First-principles data

wurtzite AlN, vacancy–Ca complex (V_N–Ca_Al), charge -1, spin 1/2, about C1 symmetry, nucleus: N with 4 Al at 1.87 to 1.93 Å, 4.84 Å from the atom with the most spin / r2SCAN on HSE06 geometries (remark: in a test radical the isotropic part was over 25% off the all-electron value) / isotropic ¹⁴N hyperfine coupling a: 21.1 MHz / axial ¹⁴N hyperfine coupling b (A∥ = a + 2b): 1.73 MHz
α-GaN, Si–Li complex (Si_Ga–Li_Ga), charge 0, spin 1/2, about Cs symmetry, nucleus: N with 4 Ga at 1.95 to 1.96 Å, 2.99 Å from the atom with the most spin, mean of 2 alike / HSE / isotropic ¹⁴N hyperfine coupling a: 4.16 MHz / axial ¹⁴N hyperfine coupling b (A∥ = a + 2b): 2.49 MHz / quadrupole coupling eQVzz/h of ¹⁴N: 0.21 MHz / field-gradient asymmetry η: 0.29 / net spin on the atom (in its Voronoi cell): 0.043 electrons / net s spin on the atom (in its PAW sphere): 0.002 electrons
BN (F-43m), vacancy of B next to interstitial H, charge +1, spin 3/2, about C3v symmetry, nucleus: N with 1 H at 1.03 Å and 3 B at 1.56 Å, 2.78 Å from the atom with the most spin / PBEsol on HSE06 geometries (remark: a state with opposed spins is lower; not HSE06's ground state; not a gapped ground state in this method) / isotropic ¹⁴N hyperfine coupling a: -0.69 MHz / axial ¹⁴N hyperfine coupling b (A∥ = a + 2b): 0.54 MHz / quadrupole coupling eQVzz/h of ¹⁴N: 0.61 MHz / net spin on the atom (in its Voronoi cell): 0.035 electrons